DFT results

At the GGA-PBE level, scandium orthoarsenate (Cmmm) shows a volume of 10.9 Å³/atom.

According to r²SCAN, NaNiFeO₄ (Pm) has a density of 4.27 g/cm³, an energy above competing phases of 31 meV/atom, a cohesive energy of 4.53 eV/atom and a states at Fermi level of 0.07 per eV per atom.

At the r2SCAN+U level, Tl2VCl5 (P4/mmm) shows a net moment of 0.00 μB/atom.

At the r2SCAN+rVV10 level, PdPt₂Cl₆ (C2/m) shows a volume of 23.1 Å³/atom.

According to r²SCAN, barium monouranate (R3̄m) has a volume of 15.0 Å³/atom.

At the r²SCAN level, Li4Ge7O16 (P2/m) shows a theoretical band gap of 2.72 eV.

According to r2SCAN+U, V₂ReBr₈ (P2) has an energy of formation of -0.83 eV/atom.

At the RPBE against the same structure level, UVB₄ (Cmmm) (compare: structure) shows an energy in RPBE above the lower structure in its try's report of 49 meV per atom.

According to r2SCAN+rVV10, NbTe₃Br₆ (P1) has a net moment of 0.00 μB/atom.

According to r²SCAN, Ni₃GeAs₅ (Pmn2₁) has a density of 7.12 g/cm³, an energy above competing phases of 13 meV/atom, a cohesive energy of 3.83 eV/atom and a states at Fermi level of 0.26 per eV per atom.

According to r2SCAN+rVV10, Ca₂ThO₄ (Cmcm) has a net moment of 0.00 μB/atom.

According to r²SCAN, Co₂PdInSe₄ (P4̄2m) has a volume of 23.1 Å³/atom.

According to r2SCAN+rVV10, cesium trichlorochromate(II) (Pm3̄m) has a density of 3.86 g/cm³, an energy above competing phases of -11 meV/atom, a cohesive energy of 3.58 eV/atom and a states at Fermi level of 0.18 per eV per atom.

According to HSE, sodium trichloride (R3̄m) has a theoretical band gap of 3.46 eV.

According to DD-r2SCANH with spin-orbit coupling, RbLi₂F₃ (Pnma) has an excess of the least direct gap over the band gap by DD-r2SCANH of 0.00 eV.

According to r²SCAN, Ti₃CuP₂ (P4̄m2) has an energy of formation of -0.93 eV/atom.

At the HSE level, KNaTiO3 (C2/c) shows a theoretical least direct gap of 5.47 eV.

At the r²SCAN level, NbVNi₂Sn₂ (P6₃/mmc) shows a volume of 15.7 Å³/atom.

At the r²SCAN level, PtBi₂I (Pmma) shows a density of 10.13 g/cm³, an energy above competing phases of 234 meV/atom, a cohesive energy of 3.00 eV/atom and a states at Fermi level of 0.60 per eV per atom.

At the LDA level, LiIn (Fd-3m) (compare: mixture) shows a theoretical band gap in LDA of 0.00 eV.

According to PBEsol+DMFT at 600 K with a fixed double counting, paramagnetic, RaNi₂Sb₂ (C2/m) has a paramagnet's gap by DMFT of 0.0 eV, a mass enhancement by DMFT of 1.2, an electronic heat capacity coefficient γ by DMFT, per formula unit of 10.1 mJ/(mol K²), a largest instantaneous local moment along one axis by DMFT of 0.97 μB and a paramagnet's largest lasting local moment along one axis by DMFT of 0.1 μB.

According to r²SCAN, CoZnGe₂ (P4₂/mnm) has a centre of the filled Co d states of -2.66 eV.

At the r²SCAN level, Fe4Co2IrPd (P4/mmm) shows a volume of 12.7 Å³/atom.

According to r2SCAN+rVV10, HgBrCl (Pnma) has a density of 6.06 g/cm³, an energy above competing phases of 9 meV/atom and a cohesive energy of 1.86 eV/atom. As measured, HgBrCl (phase not stated) has a density of 5.72 g/cm³.

According to r²SCAN, LaGeRuO6 (P-31m) has a volume of 13.0 Å³/atom.

According to r2SCAN+rVV10, KBi₂CuS₄ (Cmc2₁) has a net moment of 0.00 μB/atom.

According to r2SCAN+rVV10, KPdSbO₅ (C2/m) has a bulk modulus of 63 GPa.

At the r²SCAN level, MoBeB (P6̄m2) shows a volume of 9.3 Å³/atom.

At the r2SCAN+U level, Cs2MnO4 (P-1) shows an energy of formation of -1.67 eV/atom.

At the r2SCAN linear response, Monte Carlo level, Cs₂Fe₂O₃Se (R32) (transition: Néel) shows a Néel temperature by linear response of 1132 K.

According to DD-r2SCANH with spin-orbit coupling, RbAuI₂ (I4̄2m) has a theoretical band gap of 3.95 eV.

At the r2SCAN+rVV10 level, Li3Cr2TcO6 (C2/m) shows an energy of formation of -2.18 eV/atom.